| Crystal | Symmetry | System | Method | Remark | Result |
|---|---|---|---|---|---|
| adsorbed cyclic C(CH2CH3)CH2CH2CH2CH on the CoSi2(110) surface exposing both Co and Si | - | - | r²SCAN+rVV10//rev-vdW-DF2 | the same calculation in rev-vdW-DF2 missed its lab check on binding energies | harmonic ΔG_ads at 200 °C, 10 Pa 0.06 eV; harmonic ΔG_ads at 300 °C, 10 Pa 0.36 eV; harmonic ΔG_ads at 400 °C, 10 Pa 0.64 eV |
| Si_db + F (site back-bonded to three Si) near the interface of a HfSiO4 film on a Si(001) substrate | - | at a depth of 0.6 Å in Si, measured from interface 2 between its lower (001) face and HfSiO4 | HISS | one site in one model; the site was built around H, so may be tight; a lower structure may be missing; not checked against measurements | passivation reaction energy referenced to molecular F2 (E_F at Si mid-gap, negative = exothermic) -5.11 eV; E(products) − E(reactants) for passivation by HF yielding 1/2 H2, with ε_F at silicon midgap -2.07 eV |
| α-cristobalite SiO2(101) with 4.9 single silanols per nm² | - | reaction O-H* + Si3H8 → O-SiH2(SiH3)* + SiH4 (first ligand exchange), 1.63 nm² cell | transition-state theory on HSE06-D3(BJ)//r²SCAN+rVV10 with a ωB97M-V cluster correction | r2SCAN+rVV10 missed its lab check on barriers | log10 of the barrier-crossing rate in s⁻¹ per vacant site from the gas phase at 100 °C and 1 Torr -16.9; log10 of the barrier-crossing rate in s⁻¹ per vacant site from the gas phase at 200 °C and 1 Torr -13.2; log10 of the barrier-crossing rate in s⁻¹ per vacant site from the gas phase at 300 °C and 1 Torr -10.8; log10 of the barrier-crossing rate in s⁻¹ per vacant site from the gas phase at 400 °C and 1 Torr -9.1; log10 of the first-order rate constant in s⁻¹ for barrier crossing from the adsorbed state at 100 °C -12.5; log10 of the first-order rate constant in s⁻¹ for barrier crossing from the adsorbed state at 200 °C -7.5 |
| interstitial Ag atom in organosilicate glass (SiCOH) with one methyl per three Si atoms | - | in charge state +1, mean value across supercells | DFT (r2SCAN) | the glass is a bond-switching model | Q_Bader(Ag) at the saddle point of the migration path 0.74 e; net spin moment at the migration saddle point 0.0 Bohr magnetons; Ag nearest-neighbor distance at the top of the migration barrier 2.26 angstrom; elastic strain energy of the glass network at the migration transition state 0.47 eV |
| BN (boron nitride) | F-43m, No. 216 | substitutional V on the B site at a perfect screw dislocation, b = 1/2⟨110⟩, ξ ∥ ⟨110⟩, lowest-energy core among those found, 10.2 Å of line per defect | DFT (r2SCAN) | this method missed its lab check in Si | segregation energy to the dislocation for charge state 0, sign chosen so that positive means attraction 2.03 eV; segregation energy to the dislocation for charge state +1, sign chosen so that positive means attraction 2.28 eV; segregation energy to the dislocation for charge state -1, sign chosen so that positive means attraction 3.65 eV |
| ZnTe (zinc telluride) | F-43m, No. 216 | - | DFT (r2SCAN) | - | Bader charge of Zn on the site beside 4 Te 0.59 e; Bader charge of Te on the site beside 4 Zn -0.59 e |
| the gas-phase ligand exchange HfH3I + SiH4 → HfH4 + SiH3I | - | - | collision-limit rate theory on ωB97M-V//ωB97X-D3(BJ) | not checked against measurements; no saddle was found, and the real rate may be far lower | decadic logarithm of an upper limit on the probability that a collision results in reaction at 100 °C in the high-pressure limit -17.8; decadic logarithm of an upper limit on the probability that a collision results in reaction at 200 °C in the high-pressure limit -14.1; decadic logarithm of an upper limit on the probability that a collision results in reaction at 300 °C in the high-pressure limit -11.7; decadic logarithm of an upper limit on the probability that a collision results in reaction at 400 °C in the high-pressure limit -10.0 |
| Co substituting for Ti at the (101) twin boundary in C54 TiSi2 | - | 1.24 solute atoms per nm², with a the shortest axis and c the longest | DFT (PBEsol) | not checked against measurements | minimum E_seg with respect to an equivalent bulk TiSi2 site (negative if bound) -0.08 eV |
| reaction H2* + Cl* → HCl* + H* on Si-terminated tetragonal MoSi2(112) precovered with 8.1 Cl per nm² | - | in-plane cell area 1.24 nm² | harmonic transition-state theory on optB88-vdW//rev-vdW-DF2 | the same calculation in rev-vdW-DF2 missed its lab check on clean surfaces' barriers; the surface itself rearranges; the layer rearranges into a lower form than its reference; the layer has a lower arrangement that the search missed; may include a further rebuilding of the surface | base-10 logarithm of the per-site forward rate constant in s⁻¹ at 200 °C and unit coverages -3.7; base-10 logarithm of the per-site forward rate constant in s⁻¹ at 300 °C and unit coverages -1.4; base-10 logarithm of the per-site forward rate constant in s⁻¹ at 400 °C and unit coverages 0.2; log10(k_rev/s⁻¹) at 300 °C, per site at unit coverages -0.4 |
| t-Hf0.5Zr0.5O2 (101) slab in vacuum (P42/nmc, 6 cation layers) | - | indexed on a 3.6 × 3.6 × 5.2 Å cell, Hf and Zr in alternate planes, with 2 H2O taken up on each face, doped with 2 N for O and 1 O vacancy per 45 Å² cell, dopants in the outermost cation layer at the face with the higher vacuum level before doping | r²SCAN on r²SCAN+rVV10 geometries | the same calculation in r2SCAN+rVV10 missed its lab check | energy change on dopant segregation from the middle of the slab (negative if energetically preferred) -1.451 eV per N |
| a-GaZnO (Ga:Zn = 1:1) | - | Ga atom (bonded to 4 O; 2.84 Å from the defect) at an O vacancy (charge 0; the missing O was bonded to 1 Ga and 2 Zn; nearest metals Ga at 1.5 Å, Zn at 1.8 Å, Zn at 2.1 Å, Ga at 2.8 Å and Ga at 3.3 Å) | DFT (r2SCAN) | not checked against measurements; a learned potential made the glass; with the core hole its sign may differ | Ga 1s binding energy shift without final-state effects, relative to the Ga average in the defect-free film 0.32 eV; initial-state Ga 1s core-level binding energy shift relative to the same atom in the defect-free structure 0.12 eV |
| HCOOH(a) → CHOH(a) + O(a) on the Mo(321) surface with a preadsorbed bromine density of 6.3 atoms/nm² | - | in-plane cell area 1.11 nm² | optB88-vdW//rev-vdW-DF2 | the same calculation in rev-vdW-DF2 missed its lab check on clean surfaces' barriers; any barrier to entering the layer is left out | saddle-point energy with respect to the gaseous reactant -0.47 eV |
| solid Mo(C5H4tBu)2H2 | - | molecular crystal, space group P-1, 2 formula units per primitive cell | r²SCAN+rVV10//rev-vdW-DF2 | the same calculation in rev-vdW-DF2 missed its lab check on differences between like compounds | sublimation enthalpy ΔH_sub at 298 K 120.6 kJ mol⁻¹ |
| a-InGaO (In:Ga = 1:1) | - | In atom (neighbours O at 2.10, 2.12, 2.18, 2.24, 2.26 and 2.44 Å; nearest metal Ga at 3.06 Å; 4.8 Å from the defect) at an O vacancy with one H 3.2 Å away (charge 0; as H on metal; the missing O was bonded to 1 In and 2 Ga; the metals nearest to the vacant site are In at 1.6 Å, Ga at 2.0 Å, Ga at 2.7 Å, Ga at 3.5 Å and In at 3.7 Å) | HSE06 on r²SCAN geometries | a learned potential made the glass; this form is never the stable one in HSE06 | spin-up minus spin-down s-electron count in the atomic PAW sphere 0.002 electrons; spin-up minus spin-down p occupancy of the atom's PAW sphere 0.001 electrons; d-projected spin population within the atomic PAW sphere 0.001 electrons |
| single Au adatom at a close-packed step of W(110) | - | - | DFT (PBEsol) | - | ΔE(terrace → step foot) -0.385 eV |
| elementary step Rh(CH2CHCH2)(CO)2* → H* + Rh(CH2CCH2)(CO)2* on an Si-terminated MnP-type RhSi(011) slab (lattice setting b < a < c) carrying 12.6 preadsorbed Si per nm² | - | in-plane cell area 1.58 nm² | harmonic transition-state theory on RPBE//rev-vdW-DF2 | an adsorbed state may be short-lived; the barrier may be too high, as the path starts above the reactants' lowest state; the search may have missed a lower arrangement of the layer; may be too fast, as any rise to the separated fragments isn't counted | log10 of the forward rate constant in s⁻¹ at 200 °C -7.4; log10 of the forward rate constant in s⁻¹ at 300 °C -3.8; log10 of the forward rate constant in s⁻¹ at 400 °C -1.2 |